Simulation summary

Zr3RuW2Si3 in Amm2
functional: r2SCAN
remark: doubtful: it includes the strain energy of another functional's geometry
mixing enthalpy with respect to P-62m ZrRuSi and P-62m ZrWSi: -31.41 meV per atom